Q: What does DFT-HSE06 give for Rb$_{2}$LiScF$_{6}$ (Fm$\bar{3}$m, #225)?
A: The HSE06 birefringence at 193 nm is 0.000 and the index of refraction at λ = 193 nm (HSE06) is 1.56.